First-principles data

LaAgO2 (R-3m) by DFT (r2SCAN) → conduction-band density of states effective mass 0.82 m0, electron effective mass in the lightest direction 0.63 m0, maximum directional electron effective mass 0.98 m0, energy separation to the next conduction band at the CBM 2.06 eV, hole DOS mass 17.79 m0, smallest principal effective mass of holes 3.33 m0
Li4FeSb2 (Pma2) by DFT (r2SCAN) → conduction-band density of states effective mass 3.04 m0, electron effective mass in the lightest direction 1.58 m0, maximum directional electron effective mass 3.11 m0, energy separation to the next conduction band at the CBM 0.15 eV, hole DOS mass 0.95 m0, smallest principal effective mass of holes 0.36 m0
RbVBr3 (P6_3/mmc) by r²SCAN+U+rVV10 → conduction-band density of states effective mass 10.17 m0, minimum interband spacing to the next-higher band over near-edge electron states 0.00 eV, electron effective mass in the lightest direction 3.78 m0, maximum directional electron effective mass 9.89 m0, energy separation to the next conduction band at the CBM 0.13 eV, hole DOS mass 11.41 m0
KZn4AsP2 (R3m) by DFT (r2SCAN) → conduction-band density of states effective mass 2.29 m0, electron effective mass in the lightest direction 0.24 m0, maximum directional electron effective mass 2.77 m0, energy separation to the next conduction band at the CBM 1.05 eV, hole DOS mass 1.22 m0, smallest principal effective mass of holes 0.37 m0
Tl4SeCl2 (I-42d) by r²SCAN+rVV10 → conduction-band density of states effective mass 0.81 m0, electron effective mass in the lightest direction 0.31 m0, maximum directional electron effective mass 0.36 m0, energy separation to the next conduction band at the CBM 0.81 eV, hole DOS mass 2.13 m0, smallest principal effective mass of holes 0.64 m0
elpasolite Cs2NaBiBr6 by r²SCAN+rVV10 → conduction-band density of states effective mass 1.22 m0, electron effective mass in the lightest direction 0.47 m0, maximum directional electron effective mass 0.47 m0, energy separation to the next conduction band at the CBM 1.19 eV, hole DOS mass 7.50 m0, smallest principal effective mass of holes 2.35 m0
RbScZnPo3 (Cmcm) by r²SCAN+rVV10 → conduction-band density of states effective mass 0.90 m0, electron effective mass in the lightest direction 0.30 m0, maximum directional electron effective mass 1.92 m0, energy separation to the next conduction band at the CBM 0.20 eV, hole DOS mass 0.47 m0, smallest principal effective mass of holes 0.11 m0
Cr2Se2IBr (Ama2) by r²SCAN+rVV10 → conduction-band density of states effective mass 0.29 m0, electron effective mass in the lightest direction 0.04 m0, maximum directional electron effective mass 2.58 m0, energy separation to the next conduction band at the CBM 0.25 eV, hole DOS mass 1.75 m0, smallest principal effective mass of holes 0.10 m0
LiNbO3-type zinc metastannate (R3c) by DFT (r2SCAN) → conduction-band density of states effective mass 0.23 m0, electron effective mass in the lightest direction 0.23 m0, maximum directional electron effective mass 0.23 m0, energy separation to the next conduction band at the CBM 4.54 eV, hole DOS mass 7.32 m0, smallest principal effective mass of holes 2.75 m0
Hg2GeSe4 (I-4) by r²SCAN+rVV10 → conduction-band density of states effective mass 0.10 m0, electron effective mass in the lightest direction 0.10 m0, maximum directional electron effective mass 0.12 m0, energy separation to the next conduction band at the CBM 1.61 eV, hole DOS mass 1.61 m0, smallest principal effective mass of holes 0.67 m0
calcium plumbate (Ca2PbO4) (Pbam) by DFT (r2SCAN) → conduction-band density of states effective mass 0.405 m0, electron effective mass in the lightest direction 0.357 m0, maximum directional electron effective mass 0.457 m0, energy separation to the next conduction band at the CBM 1.30 eV, hole DOS mass 2.66 m0, smallest principal effective mass of holes 1.178 m0
NaNbS2 (P6_3/mmc) by r²SCAN+rVV10 → conduction-band density of states effective mass 2.10 m0, electron effective mass in the lightest direction 0.45 m0, maximum directional electron effective mass 0.78 m0, energy separation to the next conduction band at the CBM 0.77 eV, hole DOS mass 0.66 m0, smallest principal effective mass of holes 0.51 m0
potassium metagermanate (K2GeO3) (Cmc2_1) by DFT (r2SCAN) → conduction-band density of states effective mass 0.473 m0, electron effective mass in the lightest direction 0.461 m0, maximum directional electron effective mass 0.499 m0, minimum same-k energy spacing from the lowest conduction band to the next near the conduction band minimum 2.89 eV, hole DOS mass 14.10 m0, smallest principal effective mass of holes 15.093 m0
double perovskite Ba2MgTeO6 by r²SCAN+rVV10 → conduction-band density of states effective mass 0.38 m0, electron effective mass in the lightest direction 0.38 m0, maximum directional electron effective mass 0.38 m0, energy separation to the next conduction band at the CBM 2.72 eV, hole DOS mass 6.90 m0, smallest principal effective mass of holes 2.08 m0
In2TeSe2 (R3m) by r²SCAN+rVV10 → conduction-band density of states effective mass 0.12 m0, electron effective mass in the lightest direction 0.126 m0, maximum directional electron effective mass 0.127 m0, energy separation to the next conduction band at the CBM 1.94 eV, hole DOS mass 5.38 m0, smallest principal effective mass of holes 0.962 m0
AgInP2Se6 (R3) by r²SCAN+rVV10 → conduction-band density of states effective mass 0.29 m0, electron effective mass in the lightest direction 0.19 m0, maximum directional electron effective mass 0.77 m0, energy separation to the next conduction band at the CBM 1.15 eV, hole DOS mass 4.33 m0, smallest principal effective mass of holes 0.82 m0